DFT results

When the Σ7 (21-30)[0001] symmetric tilt grain boundary in hcp Ru (pulled along its normal at 0 K with the lateral lattice held, 54-site bicrystal 4.3 Å across at its narrowest with boundaries 12 Å apart) is calculated with RPBE (remark: not checked against measurements), the change in the ideal tensile strength from the perfect crystal's (that being pulled the same way in its smallest cell) is -33.3 %.